First-principles data

compound	symmetry	system	method	remark	result	observed
ZnInPS	R3m	-	DFT (PBEsol)	-	lowest optical phonon frequency at Γ (imaginary shown as negative) 58.04 cm^-1	-
CsK₂InF₄	Cm	-	DFT (r2SCAN)	-	hole effective mass mh* harmonically averaged over directions 2.223 mₑ; VRH shear modulus G 6.86 GPa; Hill-averaged Young's modulus 18.38 GPa; ΔH_mix relative to Cs₃InF₄ (R3m) and K₃InF₄ (R3m) 32.56 meV/atom; ν (Hill average) 0.340; isotropic aggregate VP 2.778 km s⁻¹	-
TlCl (thallium chloride)	Fm3̄m	-	TM	-	formation enthalpy -1.01 eV atom⁻¹	TlCl (Pm-3m): formation enthalpy -204.9 kJ/mol (298 K)
ScHfIr₂(100)	I4/mmm	6.6 Å slab	hybrid DFT (HSE06)	-	calculated bandgap 0.00 eV	-
TaNbW6	P4/mmm	neutral Ta-on-Nb antisite, 32-atom cell, from the pure elements	PET-OMat-S (machine-learned potential)	-	energy of formation -0.12 eV	-
HfGeSi2O8	Cmm2	(010) surface, 9.5 Å film	HISS	-	conduction band minimum below the vacuum level 3.46 eV	-
ZrCo₂Al	Pm3̄m	-	PBEsol+DMFT	-	calculated bandgap 0.00 eV	-
Ag₂CdSiSeTe₃	Cm	-	hybrid DFT (HSE06)	-	formation enthalpy -0.32 eV atom⁻¹	-
Ca₃Ti₅SbO₁₂	Cm	pair arrangement: intermediate	r2SCAN+D3(BJ)-ATM	doubtful: it includes the strain energy of another functional's geometry	energy change ΔE on forming the pair from isolated defects 0.362 eV	-
Rh₂Pd	P3̄m1	silver-on-palladium substitution, 1 in every 9 substituted	DFT-LDA	doubtful: it includes the strain energy of another functional's geometry	ΔE_sub 0.46 eV	-
MgCrPd6	P4/mmm	-	DFT (PBEsol)	-	density of states within about 0.4 eV of the Fermi energy 0.984 states/eV per atom; largest on-site spin moment 2.804 μ_B	-
AgCuFe₂O₄	P6̄m2	-	r2SCANh	-	calculated largest eigenvalue gap in the neighborhood of the Fermi level 1.390 eV; calculated E_LUMO − E_HOMO 1.390 eV; largest on-site spin moment 4.188 μ_B	-
Mg2Cd2Se3Te	Cm	-	hybrid DFT (HSE06)	-	calculated largest eigenvalue gap in the neighborhood of the Fermi level 1.930 eV; calculated E_LUMO − E_HOMO 1.930 eV	-
In₂Se (indium(I) selenide)	C2/m	cadmium-on-indium substitution (next to 4 In and 2 Se), 1 in every 16 substituted	DFT (r2SCAN)	doubtful: it includes the strain energy of another functional's geometry	ΔE_sub -0.13 eV	-
SnGeC₄Si₂	I4̄	-	revTPSS	-	calculated bandgap 1.40 eV	-
Au₂GeBi₂	P1̄	-	vdW-DF3-opt1	doubtful: it includes the strain energy of another functional's geometry	formation enthalpy 0.03 eV atom⁻¹	-
Ta₅Mo(010)	Cmmm	6.9 Å slab	EAM (force field)	-	surface energy per unit area 2.06 J m-2	-
Ta₃Se₁₂I	P4/mnc	-	DFT-LDA	doubtful: the gap is so narrow that the bands may be crossed or inverted	calculated bandgap 0.07 eV	-
WCo₄Al(101̄0)	P3̄m1	12.0 Å slab	hybrid DFT (HSE06)	doubtful: it includes the strain energy of another functional's geometry	surface energy per unit area 1.88 J m-2	-
La₃Pt₄Ge₄	Immm	-	optPBE-vdW	-	density of states within about 0.4 eV of the Fermi energy 0.660 states/eV per atom	-
MnRh3Ga2	P-3m1	(11-20) surface, 6.3 Å film	DFT (PBEsol)	-	density of states within about 0.2 eV of the Fermi energy 0.697 states/eV per atom; spin polarization near EF 25.37 %; largest on-site spin moment 3.901 μ_B	-
L12 Pt₃Sn	-	germanium-on-tin substitution, 1 in every 8 substituted	rMS-RPBEl	doubtful: it includes the strain energy of another functional's geometry	ΔE_sub 0.65 eV	-
ordered Sc₀.₅Al₀.₅N	Pmc2₁	neutral missing nitrogen atom (4-fold site), supercell of 32 atoms	RS-DDH	-	calculated largest eigenvalue gap in the neighborhood of the Fermi level 1.309 eV; calculated E_LUMO − E_HOMO 0.594 eV; net spin magnetic moment per cell 1 μ_B; largest on-site spin moment 0.114 μ_B	-
Cu₄Hg₂Si₂Te₃S₅	Pm	-	hybrid DFT (HSE06)	-	mean nearest-neighbour (NN) distance of sulfur for a coordination number of 4 2.387 Å; mean nearest-neighbour (NN) distance of tellurium for a coordination number of 4 2.599 Å	-
Nb₈Pt(100)	I4/mmm	9.7 Å slab	DFT (PBEsol)	-	density of states within about 0.2 eV of the Fermi energy 1.221 states/eV per atom	-
Rh₂AgSe₄	I4₁/amd	neutral rhodium-on-silver antisite defect, supercell of 28 atoms	DFT (r2SCAN)	-	average outward displacement of the defect's nearest neighbors -0.140 Å; maximum host-atom displacement 0.146 Å	-
Zr₂Sn(100)	Pnma	8.9 Å slab	hybrid DFT (HSE06)	doubtful: it includes the strain energy of another functional's geometry	surface energy per unit area 1.76 J m-2	-
Al₂Si₂O₇(010)	C2/m	12.2 Å slab	MACE-MPA-0+D3(BJ) (machine-learned potential)	-	surface energy per unit area 1.42 J m-2	-
Rb₂Ti₆O₁₃ (rubidium hexatitanate)	C2/m	neutral missing titanium atom (site 2 of 3), relative to the pure elements, supercell of 42 atoms	DFT (r2SCAN)	-	energy of formation 15.56 eV	-
ordered RuGe₀.₅Si₀.₅(110)	Fm3̄m	8.4 Å slab	DFT (r2SCAN)	-	work function 4.83 eV	-
Ga₆NP₅	C222	neutral missing phosphorus atom (site 2 of 3), relative to the pure elements, supercell of 24 atoms	DFT (PBEsol)	-	energy of formation 2.77 eV	-
TiPdIn	P-62m	-	hybrid DFT (HSE06)	-	calculated bandgap 0.00 eV	-